DFT results

r2SCAN meta-GGA run on Sc5Al3 [P4/mmm], neutral Sc-on-Al antisite (site 1 of 2), 32-atom cell, Sc-rich finished: formation energy = 0.31 eV
r2SCAN+rVV10 run on copper indium aluminum oxide (Cu2InAlO4) [#12], neutral missing In atom (VIn), 32-atom cell, μi = μi(pure element) (remark: doubtful: it includes the strain energy of another functional's geometry) finished: formation energy = 5.29 eV
SevenNet-0 (machine-learned potential) run on SiSn [#25], neutral O interstitial (O_{i}), Si-rich environment, 24 atoms per supercell (remark: doubtful: it relaxed to a cell whose proportions differ from the given one's by over 8%) finished: formation energy = -2.91 eV
DFT (PBEsol) run on Cd6Se5Te [#25], neutral O interstitial (O_{i}), 24-atom cell, μi = μi(pure element) finished: formation energy = -0.06 eV
SevenNet-0 (machine-learned potential) run on Li2TlI3 [P-4m2], neutral Tl vacancy, 48-atom cell, from the pure elements finished: formation energy = 0.77 eV
r2SCAN+D3(BJ)-ATM run on barium strontium hafnium oxide (Ba2SrHf2O7) [#139], neutral missing Hf atom (VHf), 24-atom cell, μi = μi(pure element) (remark: doubtful: it includes the strain energy of another functional's geometry) finished: formation energy = 17.39 eV
HSE06 hybrid DFT run on Ti2Mo6CN3 [C2], neutral O interstitial, 36-atom cell, from the pure elements (remark: doubtful: it includes the strain energy of another functional's geometry) finished: formation energy = -2.26 eV
r2SCAN meta-GGA run on CaFe2Si2 [I4/mmm], neutral Fe vacancy, 25-atom cell, from the pure elements finished: formation energy = 1.80 eV
PET-OMAD-S (machine-learned potential) run on thallium indium iodide (Tl3In2I5) [#12], neutral missing I atom (VI) (next to 1 In and 5 Tl), 30-atom cell, μi = μi(pure element) finished: formation energy = 2.19 eV
r2SCAN meta-GGA run on Zn7S4Te3 [#160], neutral missing S atom (VS) (site 2 of 4), 42-atom cell, μi = μi(pure element) finished: formation energy = 4.22 eV
HSE06 hybrid DFT run on In5Te2SeS2 [C2/m], neutral S interstitial, 30-atom cell, from the pure elements (remark: doubtful: it includes the strain energy of another functional's geometry) finished: formation energy = 0.55 eV
DFT (PBEsol) run on intermetallic Mg4RhPd2Ag [#166], neutral missing Ag atom (VAg), 32-atom cell, μi = μi(pure element) finished: formation energy = 0.60 eV
r2SCAN meta-GGA run on FrTl2F7 [Cmmm], neutral H interstitial, 30-atom cell, from the pure elements finished: formation energy = 2.27 eV
PET-OMat-S (machine-learned potential) run on In2NP [#8], neutral missing In atom (VIn) (site 5 of 6), 36-atom cell, μi = μi(pure element) finished: formation energy = 4.76 eV
WC run on intermetallic ScPd5In4 [#123], neutral O interstitial (O_{i}), 40-atom cell, μi = μi(pure element) (remark: doubtful: it includes the strain energy of another functional's geometry) finished: formation energy = -3.64 eV
GAM run on CdZnO2 [Cmmm], neutral O vacancy (next to 2 Cd and 2 Zn), 32-atom cell, from the pure elements (remark: doubtful: it includes the strain energy of another functional's geometry) finished: formation energy = 2.15 eV
DFT (PBEsol) run on PbPo [Fm-3m], neutral Pb-on-Po antisite, 32-atom cell, Po-rich finished: formation energy = 2.16 eV
SCAN+rVV10 run on intermetallic CrGa3 [#136], neutral missing Ga atom (VGa) (2-fold site), Ga-rich environment, 32 atoms per supercell (remark: doubtful: it includes the strain energy of another functional's geometry) finished: formation energy = 2.20 eV
DFT-LDA run on iridium cobalt lead oxide (IrCoPbO6) [#149], neutral interstitial O (O_{i}), 27-atom cell, μi = μi(pure element) (remark: doubtful: it includes the strain energy of another functional's geometry) finished: formation energy = 0.74 eV
DFT (PBEsol) run on intermetallic Mg3Zr [#123], neutral missing Zr atom (VZr), Zr-rich environment, 48 atoms per supercell finished: formation energy = 1.97 eV
PET-OMat-S (machine-learned potential) run on TiSnS3Se, neutral Sn vacancy in a sheet, 36-atom cell, from the pure elements finished: formation energy = 2.36 eV
r2SCAN+rVV10 run on indium manganese zirconium sulfide (In2MnZr2S6) [#12], neutral Cu interstitial (Cu_{i}), 33-atom cell, μi = μi(pure element) (remark: not the ground state; doubtful: it includes the strain energy of another functional's geometry) finished: formation energy = 1.00 eV
r2SCAN meta-GGA run on barium magnesium tin antimonide (Ba2Mg4Sn3Sb) [#115], neutral antisite Sb on the Mg sublattice (SbMg) (site 1 of 3), 40-atom cell, μi = μi(pure element) (remark: doubtful) finished: formation energy = 1.07 eV
N12 run on CuGa5Te8 [P-42m], neutral Ga vacancy (site 2 of 2), 28-atom cell, from the pure elements (remark: doubtful: it includes the strain energy of another functional's geometry) finished: formation energy = 2.11 eV
HSE06 hybrid DFT run on intermetallic MnAu7 [#139], neutral antisite Mn on the Au sublattice (MnAu) (site 2 of 3), Au-rich environment, 32 atoms per supercell (remark: doubtful: it includes the strain energy of another functional's geometry) finished: formation energy = 0.07 eV
r2SCAN meta-GGA run on Ba2Mg3AlGe4 [P-4m2], neutral Ba interstitial, 30-atom cell, from the pure elements finished: formation energy = 3.71 eV
PET-OMat-S (machine-learned potential) run on titanium platinum nickel germanide (Ti5Pt4NiGe5) [#8], neutral missing Ge atom (VGe) (site 2 of 5), 45-atom cell, μi = μi(pure element) finished: formation energy = 3.48 eV
r2SCAN meta-GGA run on Ga2PAs [#11], neutral missing P atom (VP), 32-atom cell, μi = μi(pure element) finished: formation energy = 2.52 eV
r2SCAN meta-GGA run on Na2PbGeSe4 [#8], neutral missing Na atom (VNa), 32-atom cell, μi = μi(pure element) finished: formation energy = 2.79 eV
r2SCAN meta-GGA run on ScRhPt2 [P4/mmm], neutral Pt vacancy, 32-atom cell, from the pure elements finished: formation energy = 2.52 eV
TM run on intermetallic Ag3Al5 [#10], neutral missing Al atom (VAl) (next to 3 Ag and 9 Al), Ag-rich environment, 32 atoms per supercell (remark: doubtful: it includes the strain energy of another functional's geometry) finished: formation energy = 1.13 eV
PET-OMAD-S (machine-learned potential) run on intermetallic RhPd3 [#221], neutral H interstitial (H_{i}), Pd-rich environment, 32 atoms per supercell finished: formation energy = -0.13 eV